Computed values

An In atom (bonded to 6 O; 3.86 Å from the defect) at interstitial H (charge -1; as H on metal; nearest metals In at 1.8 Å, Zn at 2.2 Å, Zn at 2.9 Å, Zn at 2.9 Å and Ga at 3.1 Å) in amorphous oxide with a metal composition of In:Ga:Zn = 1:3:2 was studied in r2SCAN (remark: such values missed their lab check, which had only other elements; a learned potential made the glass; usually not the lowest form at this charge; includes a lasting rearrangement of the glass; the sign means little, as η is near 1), where its C_Q(¹¹⁵In) equals -159 MHz and its quadrupole asymmetry parameter η equals 0.96.

An added Ti atom (bonded to 6 O at 1.78 to 2.27 Å; 0.4 Å into the amorphous HfO2 from the interface) at Ti on Hf's site (charge 0; 0.4 Å into the amorphous HfO2 from the interface) in a stack of bilayer of a-HfO2 on top of a-SiO2 was studied in r2SCAN ΔSCF on HSE06 geometries (remark: atoms' shifts narrowly missed their lab check; one small model of the interface; a final state kept from drawing electrons into an empty level), where its Ti 2p3/2 binding energy relative to the valence band maximum of amorphous HfO2, calibrated to one measured peak equals 456.57 eV.

Within PBEsol ΔSCF on r2SCAN+rVV10 geometries, a C atom (bonded to 2 H, C and S) of intact adsorbed EtSH on pristine β-Si3N4(0001) (0.67 nm⁻² coverage) (remark: not checked against measurements; the surface is metastable, as it has a lower form; at best metastable, as a reacted form is lower) is found to have a core-level C 1s binding-energy shift (relative to C bonded to 2 H, C and S in gaseous EtSH) of -0.20 eV.

Within RPBE ΔSCF on r2SCAN+rVV10 geometries, a Cl atom (in Cl2Si; bonded to Si) of reacted Si2Cl6 (split into Cl2Si (on Ir), Cl3Si (on Ir) and Cl (on Ir)) on bare (111)-oriented iridium surface (0.98 nm⁻² coverage) (remark: not checked against measurements; other products may be lower) is found to have a chemical shift of the chlorine 2p3/2 binding energy relative to chlorine bonded to silicon in Si2Cl6 vapour, corrected by adding the work function of the adsorbate-free surface of -2.13 eV.

Within scalar-relativistic MP2, an isolated S⁰–K⁰ atom pair (different orbitals for different spins, lowest state found) (remark: unlike r2SCAN's) is found to have a number of spin-up minus spin-down electrons with the atoms 0.8 Å apart of 1.

An O atom (bonded to 4 In; 3.46 Å from the defect) at interstitial H (charge +1; as a hydroxyl; nearest metals In at 2.5 Å, In at 2.5 Å, In at 2.7 Å, In at 2.8 Å and In at 2.9 Å) in amorphous In2O3 was studied in r2SCAN (remark: such values missed their lab check; a learned potential made the glass), where its ¹⁷O quadrupolar coupling constant C_Q equals -3.31 MHz and its quadrupole asymmetry parameter η equals 0.79.

Within DD-r2SCAN, K_{Ga} in α-GaN (spin state with total moment 1 μB for defect charge +1 and 2 μB for defect charge 0) (remark: the spin is unsure; may be a broken-symmetry spin state) is found to have a mass-weighted structural difference ΔQ = (Σ m_i ΔR_i²)^½ between charge states +1 and 0 of 2.05 amu^½ Å and a largest shift in atomic position between the relaxed +1 and 0 charge states of 0.15 Å.

Al(N(CH3)3) adsorbed on Al/Ni-terminated NiAl(110) was studied in rev-vdW-DF2, where its net QTAIM charge on the adsorbate equals 0.90 e, its ΔΦ (after minus before adsorption) at one adsorbate per 0.94 nm² equals -2.32 eV and its upper end of the adsorbate's harmonic vibrational spectrum equals 3038 1/cm.

Within LDA, Pca2₁ Hf0.5Zr0.5O2 with Sc on 3.12% and P on 3.12% of the cation sites (fully relaxed Hf15Zr15ScPO64 supercell, one special quasi-random structure) is found to have a mean static relative permittivity at constant strain of 22.9, a static dielectric constant for E ∥ a (long axis), clamped cell of 20.1, a b-axis static k value at fixed strain of 24.4 and an ε_cc(0) at fixed strain, c being the polar axis of 24.3.

The reaction [C6H5N]H* + Hf(NEtMe)4 → [C6H5N]Hf(NEtMe)3* + HNEtMe (Hf(NEtMe)4 = tetrakis(ethylmethylamido)hafnium) at a full inhibitor layer of aniline (bound by aniline + OH* → C6H6N* + H2O; 4.2 per nm²), less one molecule per cell, on a-HfO2 with a surface OH coverage of 6.7 per nm² (surface cell area 1.19 nm², p = 10 Pa) was studied in transition-state theory on ωB97M-V//r2SCAN+rVV10 (remark: not checked against measurements; crowded by its periodic images; one patch of a glass that a learned potential made; with estimated vibrations), where its Arrhenius activation energy E_a with the adsorbed state as initial state, T = 250 °C equals 1.15 eV and its log10 of the rate constant from the adsorbed state in s⁻¹ at 250 °C equals 1.9.

Hf_{Zn} in wurtzite ZnO (P63mc) (charge +2, atom: Zn with 4 O at 1.93 to 2.09 Å, 3.3 Å from the defect) was studied in r2SCAN, where its ground-state partial charge on zinc from Bader analysis equals 1.27 e and its Bader charge difference Δq of Zn (defective minus pristine crystal) equals 0.00 e.

Within r2SCAN, a Zn atom (bonded to 5 O at 1.92 to 2.21 Å) in amorphous In-Ga-Zn oxide (In:Ga:Zn = 3:1:2) (defect-free, quenched sample 1) (remark: such values missed their lab check; a learned potential made the glass) is found to have a ⁶⁷Zn quadrupolar coupling constant C_Q of 26.3 MHz and a quadrupole asymmetry parameter η of 0.69.

A surface Si atom (bonded to 3 Co and 2 Si, and to N and Sn of the adsorbate; 0.1 Å above the adsorbate-free surface's top heavy atom) beside reacted Sn(NMe2)4 (split into C6H18N3Sn (on Co and Si) and C2H6N (on Si)) on clean Si-Co-Si trilayer-terminated CoSi2(111) (0.91 nm⁻² coverage) was studied in RPBE ΔSCF on r2SCAN+rVV10 geometries (remark: its lab check passed, but had no case like this; other products may be lower), where its Si 2p3/2 core-level binding energy (CLBE, Fermi-level reference, aligned to one measured peak) equals 99.59 eV and its silicon 2p3/2 core-electron binding energy shift (ΔCEBE) from the same level in the substrate equals 0.10 eV.

Within r2SCAN+rVV10, a (001)-oriented ferroelectric BaTiO3 film (P4mm) sandwiched between short-circuited rhodium-terminated RhAl(001) electrodes (thickness 17 cation planes, terminated by TiO2, RhAl in the CsCl structure strained to match the ferroelectric, abrupt junctions, single-domain state, plane 1 at the interface that P points away from) (remark: not checked against measurements; the electrode is strained by up to 5.7%) is found to have a local cation–anion polar displacement normal to the interface at cation plane 13 of 0.11 Å, a local cation–anion polar displacement normal to the interface at cation plane 14 of 0.08 Å, a local cation–anion polar displacement normal to the interface at cation plane 15 of 0.09 Å, a local cation–anion polar displacement normal to the interface at cation plane 16 of 0.07 Å and a local cation–anion polar displacement normal to the interface at cation plane 17 of 0.09 Å.

Within ωB97X-D3(BJ), gaseous As(SH)⁻ (doublet, anion of: (sulfanyl)arsenic) is found to have an As–S distance of 2.242 Å.

Within LDA, perovskite CaTiO3 with 3 Ti replaced by Sn in a supercell of 8 formula units (single stress-free SQS, space group P1, pseudocubic axes a ≤ b ≤ c, single-domain response at 0 K and constant strain) (remark: the same calculation in r2SCAN+rVV10 missed its lab check; seems to include a switch that may be irreversible; the cell is polar, so this may be a frozen ferroelectric's response; r2SCAN+rVV10 overestimates undoped CaTiO3's permittivity) is found to have a b-axis large-signal dielectric constant κ for a ±1 MV/cm field swing of 106, a field-induced polarization at 1 MV/cm along the b axis, for the stiffer field polarity of 6.50 μC/cm2, an energy storage density at 1 MV/cm along b, in the stiffer direction of 2.78 J/cm³, a field-induced polarization at 1 MV/cm along b in the softer sense of 12.02 μC/cm2 and a dielectric energy density at 1 MV/cm applied in the more easily polarised sense of the b axis of 3.56 J/cm³.

Within PBEsol on r2SCAN geometries, vacancy-mediated Ag diffusion in Ta (Im-3m) (occupying the Ta lattice site, associated with a missing Ta atom) (remark: the same calculation in r2SCAN missed its lab check on differences between solutes) is found to have an intrinsic diffusion activation energy (equilibrium vacancies) of 4.00 eV and an activation energy of diffusion at a fixed vacancy concentration of 0.73 eV.

Within LAK + Boltzmann transport with a constant mean free path, Cu2CaGe2 (I4/mmm) (r2SCAN-relaxed structure) (remark: not checked against measurements) is found to have a transverse Lorentz-force magnetoresistance Δρ/ρ (mean over three axes, B × MFP = 100 T nm) of 0.57 %, a transverse Lorentz-force magnetoresistance Δρ/ρ (mean over three axes, B × MFP = 1000 T nm) of 21 %, an orbital Δρ_∥/ρ_0 averaged over three axes at Bℓ = 100 T·nm of 0.20 % and an orbital Δρ_∥/ρ_0 averaged over three axes at Bℓ = 1000 T·nm of 8.3 %.

Within transition-state theory on ωB97M-V//r2SCAN+rVV10, the reaction Al(iBu)3 → AlC8H18* + C4H9* (Al(iBu)3 = triisobutylaluminium) on a-SiO2 with a surface OH coverage of 4.1 per nm² (surface cell area 1.45 nm², p = 10 Pa) (remark: r2SCAN+rVV10 missed its lab check on sticking probabilities; one patch of a glass that a learned potential made; the product can fall back, so it assumes a further step that takes 1 s; the slab has a lower form; with estimated vibrations) is found to have a log10 of the net rate per site in s⁻¹ at 150 °C, ignoring competing reactions of -2.7, a log10 of the net rate per site in s⁻¹ at 250 °C, ignoring competing reactions of -1.5, a log10 of the net rate per site in s⁻¹ at 350 °C, ignoring competing reactions of -1.9 and a log10 of the net rate per site in s⁻¹ at 450 °C, ignoring competing reactions of -2.6.

A surface W atom (bonded to 10 W, and to C and Mo of the adsorbate; level with the adsorbate-free surface's top heavy atom; one of 3 alike) beside reacted Mo(CO)6 (split into C5MoO5 (on W) and CO (on W)) on bare (110)-oriented tungsten surface (0.88 nm⁻² coverage) was studied in RPBE ΔSCF on r2SCAN+rVV10 geometries (remark: its lab check passed, but had no case like this; other products may be lower), where its W 4f7/2 core-level binding energy (CLBE, Fermi-level reference, aligned to one measured peak) equals 31.15 eV and its tungsten 4f7/2 core-electron binding energy shift (ΔCEBE) from the same level in the substrate equals -0.24 eV.

(Mg, Hf)-codoped Al0.67Sc0.33N in the rocksalt structure (8.33% and 8.33% of cation sites, respectively) (fully relaxed Al24Sc16Hf4Mg4N48 supercell, one special quasi-random structure) was studied in PBEsol (remark: not checked against measurements), where its lattice constant a equals 4.281 Å.

Within r2SCAN + T-matrix and Boltzmann transport, As_{Ga} in GaInZnO4 (R3m) (modeled as ordered, 1 x 10^20 defects per cm^3 of charge +2, ignoring phonon scattering by free carriers, mean over all directions) (remark: this method missed its lab check on dopants that give free carriers; the real, disordered material conducts heat much less well) is found to have a LTC at room temperature with the defect modelled solely by its mass difference ΔM of 24.8 W/m-K.

An ordered monolayer of the phosphonic acid C11H25O3P (R-PO(OH)2 → RPO3H* + H*, R = undecyl, H* on a surface anion) on clean (111) facet of Cu2O (3.23 molecules/nm², 1 per cell) was studied in BEEF-vdW on rev-vdW-DF2 geometries (remark: this kind of calculation missed its lab check; such changes were mostly too negative; a non-stoichiometric surface may be more stable; includes a rearrangement of the surface), where its work function change upon coating (vacuum level shift, no band bending) equals -0.72 eV.

gaseous BEt2Cl (name: chlorodiethylborane) was studied in binary-encounter-Bethe (BEB) theory on Hartree-Fock orbitals with an ωB97M-V threshold (remark: not checked against measurements), where its electron-impact TICS at 100 eV equals 15.3 Å², its electron-impact TICS at 200 eV equals 12.0 Å², its electron-impact TICS at 500 eV equals 6.99 Å² and its electron-impact TICS at 1000 eV equals 4.22 Å².

Within rev-vdW-DF2 on r2SCAN+rVV10 geometries, one Kr atom in porous organosilicate glass (SiCOH) with a CH3:Si ratio of 2:3 (Si27C18O45H54 model) (at the minimum-energy site of one simulation cell, centre 3.13 Å from the closest atom of the guest-free glass, closest contact Kr···H = 3.15 Å) (remark: not checked against measurements; the glass is a bond-switching model) is found to have an E(host + dissolved gas) − E(host) − E(free gas) of -0.20 eV.

The reaction Ru(tmm)(CO)3 → C7H5O3Ru* + H* (by C-H scission; Ru(tmm)(CO)3 = tricarbonyl(trimethylenemethane)ruthenium) at a full inhibitor layer of 1-hexyne (bound by BuCCH → C6H9* + ½ H2; 6.3 per nm²) on Ru (0001), bare (1.57 nm² surface unit cell) was studied in optB88-vdW//r2SCAN+rVV10 (remark: not checked against measurements; a structure isn't fully relaxed; from a constrained structure, not a true saddle), where its transition-state energy referenced to the reactants at infinite separation equals 7.39 eV, its activation barrier from the adsorbed state equals 7.88 eV and its increase in TS energy caused by the inhibitor, relative to the uninhibited surface, each at its best site equals 10.11 eV.

Within r2SCAN+rVV10, O2_S substitutional complex in monolayer 1T-PtS2 without substrate (remark: not checked against measurements) is found to have a neutral-defect formation energy versus O2(g) and α-S of -0.91 eV.

the reaction SiH2N(C(CH3)(NCH(CH3)2))(CH(CH3)2)* → iPr-amd* + SiH2* on Ni/Si-terminated NiSi(010) (axes b < a < c) (iPr-amd: N,N'-diisopropylacetamidinate) was studied in harmonic transition-state theory on RPBE//rev-vdW-DF2, where its log10 k_f(200 °C) in s⁻¹ equals 2.0, its log10 k_f(300 °C) in s⁻¹ equals 3.9, its log10 k_f(400 °C) in s⁻¹ equals 5.2 and its log10(k_rev/s⁻¹) at 300 °C, per site at unit coverages equals -1.4.

Within dielectric-dependent range-separated hybrid r2SCAN, Re on W's site in free-standing monolayer WSi2N4 is found to have a most stable charge state for E_F at midgap of 1 e, an upper end of the range of stable charges of 1 e and a lowest stable charge state of -1 e.

Within rev-vdW-DF2, BCl3 adsorbate on the clean (111) surface of aluminum (not dissociated, surface concentration 0.91E14 cm-2) is found to have a minimum B-Al distance between adsorbate B and surface Al of 2.22 Å.

Within r2SCAN+rVV10, Pca2₁ Hf0.5Zr0.5O2 with 6.25% Ge on the cation sites ((111) thin film under +2% epitaxial strain, equal biaxial, one Hf15Zr15Ge2O64 SQS supercell, single-domain, Cartesian 1 along the longest lattice vector of the polar cell, 3 along +P with fluorite as the zero of polarization) (remark: not checked against measurements; functionals disagree widely) is found to have a piezoelectric coefficient e33 of -2.32 C/m².

Within r2SCAN+rVV10, pseudomorphic Pt on bare TiN(100) (1 monolayer) is found to have a work function of 4.61 eV, a d_min(first layer–Ti_sub) of 2.30 Å, a Bader charge per atom in the first layer of -0.38 e, a top-layer spin magnetic moment per atom (Hirshfeld, absolute value) of 0.00 μB and a first moment of the top layer's d-projected DOS relative to E_F of -2.09 eV.